{"formula": "Li₃AgCu₂P₂S₈", "sg": "C2", "xc": "PBEsol+D3(BJ)", "remark": "doubtful: it includes the strain energy of another functional's geometry", "alloy formation enthalpy from the Aem2 parent compounds Ag₂CuPS₄ and Li₂CuPS₄ [meV/atom]": -2.121}